When Ca2ScRuO6 (P21/c) is calculated with r2SCAN and HSE06, the highest polar LO phonon frequency is 770 1/cm.
When BaAu2SnSe4 (C2221) is calculated with r2SCAN and r2SCAN+rVV10, the highest polar LO phonon frequency is 236 1/cm.